Calculated properties

LDA gives Sr3Ti2O7 (Imm2) (on the lattice of Ca3Ti2O7) an electron band mass of 0.54 m0.
WC predicts that Cu3P (Pm-3m) has an electron band mass of 0.28 m0.
r²SCAN gives La2ScGaO6 (C2/m) (with the lattice vectors of La2ScAlO6) an electron band mass of 0.95 m0.
r²SCAN predicts that Hg2Zn5S7 (I-4m2) has an electron band mass of 0.18 m0.
GGA-PBEsol predicts that GdYO4 (Cm) (remark: doubtful) has an electron band mass of 2.57 m0.
r²SCAN gives Ba2MgN6C6O6 (R-3) an electron band mass of 1.58 m0.
TM gives WS3 (Pbcn) (at 0.5 GPa) an electron band mass of 0.38 m0.
LDA gives ordered CsK0.5Rb0.5Se3 (Cm) an electron band mass of 0.55 m0.
LDA gives C5H5Cl3Ti (P2_1/m) (P = 2 GPa) (remark: doubtful) an electron band mass of 2.96 m0.
vdW-DF3-opt2 predicts that CdH2 (Pbcn) has an electron band mass of 0.24 m0.
r2SCAN+D3(BJ) gives C5H9NO6S (P-1) (-1.5% [001] uniaxial strain) (remark: doubtful) an electron band mass of 4.14 m0.
r²SCAN predicts that Ag2ZnGa2S5 (Cm) has an electron band mass of 0.18 m0.